Simulation summary

r2SCAN+rVV10 gives CrTa4Se4 (Pbam) a net magnetization of 0.0 Bohr magnetons per atom.